{"compound": "FeGdSi", "space_group": "P4/nmm", "system": "Ga_{Si}, substituted fraction x = 1/8", "method": "PBEsol", "N(E) within ~0.4 eV of EF [states/eV per atom]": 0.946, "degree of spin polarisation around EF [%]": -5.56, "net spin magnetic moment per cell [μ_B]": 59.12, "max. atomic spin moment ms [μ_B]": 7.064}
{"compound": "Ba2Zn4In3Sn", "space_group": "C222", "method": "optB88-vdW", "N(E) within ~0.4 eV of EF [states/eV per atom]": 0.415}
{"compound": "Ga3Zn8Sr3", "space_group": "P-1", "method": "r2SCAN", "N(E) within ~0.4 eV of EF [states/eV per atom]": 0.386}
{"compound": "Al5Co2", "space_group": "P63/mmc", "system": "In_{Al} (next to 10 Al and 3 Co), substituted fraction x = 1/20", "method": "HISS", "N(E) within ~0.4 eV of EF [states/eV per atom]": 0.133}
{"compound": "L12 InPt3", "method": "rMS-RPBEl", "N(E) within ~0.4 eV of EF [states/eV per atom]": 0.677}
{"compound": "NiTiZr2", "space_group": "P4/mmm", "method": "LDA", "N(E) within ~0.4 eV of EF [states/eV per atom]": 1.103}
{"compound": "Ta2Nb4Si5", "space_group": "C2/c", "system": "neutral Si vacancy (next to 5 Nb, 3 Si and 2 Ta), 44-atom cell", "method": "SOGGA", "N(E) within ~0.4 eV of EF [states/eV per atom]": 0.503}
{"compound": "AlPtZr", "space_group": "P-62c", "system": "neutral Xe_{i}, 36-atom host supercell", "method": "HISS", "remark": "doubtful: the average over energy may be far from the value at the Fermi level itself, and can even change the other way", "N(E) within ~0.4 eV of EF [states/eV per atom]": 0.225}
{"compound": "A15 V3Pd", "space_group": "Pm-3n", "system": "As substituting for V, 1 in 24", "method": "PBEsol", "N(E) within ~0.4 eV of EF [states/eV per atom]": 1.242}
{"compound": "Hf3Zr3NiBi2", "space_group": "P31m", "method": "AM05", "N(E) within ~0.4 eV of EF [states/eV per atom]": 0.766}
{"compound": "RuNiBaGe2", "space_group": "I-4m2", "system": "Mn_{Ru}, substituted fraction x = 1/5", "method": "HSE06", "N(E) within ~0.4 eV of EF [states/eV per atom]": 0.277}
{"compound": "Fe2CoGe", "space_group": "F-43m", "method": "TM", "N(E) within ~0.4 eV of EF [states/eV per atom]": 0.543, "degree of spin polarisation around EF [%]": 15.36, "max. atomic spin moment ms [μ_B]": 2.647}
{"compound": "Zr2Pd9Ge", "space_group": "P4/mmm", "method": "optPBE-vdW", "N(E) within ~0.4 eV of EF [states/eV per atom]": 0.225}
{"compound": "Y8PSe4S3", "space_group": "R-3m", "system": "neutral Va_{Y} (next to 3 S and 3 Se), 32-atom host supercell", "method": "r2SCAN", "N(E) within ~0.4 eV of EF [states/eV per atom]": 0.347}
{"compound": "NbMo3Co4Si4", "space_group": "Pm", "method": "PBEsol", "N(E) within ~0.4 eV of EF [states/eV per atom]": 0.711, "E_mix (ref. NbCoSi and MoCoSi, both Pnma) [meV atom⁻¹]": -4.178}
{"compound": "Co5Pd3", "space_group": "I4/mmm", "system": "neutral Co-on-Pd antisite (next to 10 Co and 2 Pd), 32-atom cell", "method": "optB86b-vdW", "N(E) within ~0.4 eV of EF [states/eV per atom]": 1.159, "degree of spin polarisation around EF [%]": -70.12, "net spin magnetic moment per cell [μ_B]": 40.06, "max. atomic spin moment ms [μ_B]": 1.795}
{"compound": "AuYSi", "space_group": "P63mc", "system": "La_{Y}, substituted fraction x = 1/8", "method": "WC", "N(E) within ~0.4 eV of EF [states/eV per atom]": 0.444}
{"compound": "TiV2", "space_group": "P63/mmc", "method": "HSE06", "N(E) within ~0.4 eV of EF [states/eV per atom]": 1.499}
{"compound": "HfTi3Al2C2", "space_group": "P3m1", "system": "Nb substituting for Ti (site 3 of 3), 1 in 12", "method": "HSE06", "N(E) within ~0.4 eV of EF [states/eV per atom]": 0.263}
{"compound": "AlPt2TiSr", "space_group": "I-4m2", "method": "r2SCAN", "N(E) within ~0.4 eV of EF [states/eV per atom]": 0.868}
{"compound": "Zn4Au3MgBa2", "space_group": "P-4m2", "system": "neutral Va_{Au} (4-fold site), 30-atom host supercell", "method": "r2SCAN", "N(E) within ~0.4 eV of EF [states/eV per atom]": 0.529}
{"compound": "Pd4LaCa3", "space_group": "P4/mmm", "system": "Sr_{La}, substituted fraction x = 1/4", "method": "HSE06", "N(E) within ~0.4 eV of EF [states/eV per atom]": 0.288}
{"compound": "Nb3Ta3Hf2C8", "space_group": "C2/m", "system": "N_{C} (next to 1 Hf, 2 Nb and 3 Ta), 6.25% N substitution", "method": "GAM", "N(E) within ~0.4 eV of EF [states/eV per atom]": 0.311}
{"compound": "TiMnAgS4", "space_group": "Imma", "system": "Cu_{Ag}, substituted fraction x = 1/4", "method": "HSE06", "N(E) within ~0.4 eV of EF [states/eV per atom]": 0.197, "net spin magnetic moment per cell [μ_B]": 0.008, "max. atomic spin moment ms [μ_B]": 3.818}